Simulation summary

r²SCAN predicts that tetragonal Ga$_{2}$SiTe (space group I$\bar{4}$2d, No. 122) (under uniaxial strain of +2% in the [001] direction) has a cell length a of 5.873 Å, a c-axis length of 12.06 Å, a theoretical density of 4.710 g/cm3, a mean nearest-neighbor separation of 2.493 Å, a minimum first-shell distance around Ga of 2.408 Å and a largest Ga–ligand distance in the first coordination shell of 2.408 Å.
r²SCAN predicts that MnCoPtNi (space group Pmmm) has a cell length a of 3.656 Å, a b lattice parameter of 3.742 Å, a c-axis length of 3.765 Å, a theoretical density of 11.85 g/cm3, a mean nearest-neighbor separation of 2.616 Å and a minimum first-shell distance around Co of 2.616 Å.
r²SCAN predicts that tetragonal AlB$_{4}$N$_{5}$ (space group I$\bar{4}$m2, No. 119) (at 5 gigapascals) has a cell length a of 2.631 Å, a c-axis length of 19.06 Å, a theoretical density of 3.529 g/cm3, a mean nearest-neighbor separation of 1.605 Å, a minimum first-shell distance around N of 1.581 Å and a largest N–ligand distance in the first coordination shell of 1.589 Å.
HSE06+D3 gives orthorhombic LaBrI$_{2}$ (space group Cmcm, No. 63) (biaxial ε$_{∥}$ = +1.5%, (010) plane) a cell length a of 4.410 Å, a b lattice parameter of 14.03 Å, a c-axis length of 10.09 Å, a theoretical density of 5.028 g/cm3, a mean nearest-neighbor separation of 3.136 Å and a minimum first-shell distance around I of 3.316 Å.